Calculated properties

r²SCAN+rVV10 predicts that C2/c Li3TaO4(001) on Fm-3m LiF(100) has an ideal work of separation of 0.384 J/m², a minimum interfacial distance of 2.07 Å and an interface dipole potential step ΔV of 0.736 eV.